Computed values

Crystal  Symmetry  Theory  Lowest optical phonon at the zone centre (negative if imaginary) [cm⁻¹]
AlNbO<sub>4</sub>  #13  MACE-MPA-0+D3(BJ) (machine-learned potential)  143.1
Ta<sub>2</sub>NbRu<sub>3</sub>  #123  PET-MAD-S 1.6 (machine-learned potential)  52.87
SrSiO<sub>3</sub>  #33  PBEsol  23.32
L12 Pd<sub>3</sub>Cu  -  PET-OMAD-S (machine-learned potential)  149.3
RbLiRhF6  P312  PBEsol  60.76
Ag5Cu  P-3m1  EAM (force field)  37.22
FeNiTe  #164  rVV10  66.93
PtNi<sub>2</sub>Cu<sub>5</sub>  #139  MACE-MPA-0 (machine-learned potential)  100.4